Calculated properties

crystal	space group	functional	formation energy [eV per atom]
Ga₂Au₅YCa	P4/mmm	DFT (r2SCAN)	-0.6
Hf5TiC6	C2/m	DFT (r2SCAN)	-1.0
CoK₃Br₅	I4/mcm	r2SCAN+U+rVV10	-1.5
ZrPu₂Cs₃Te₆	C2/m	r2SCAN+rVV10	-1.4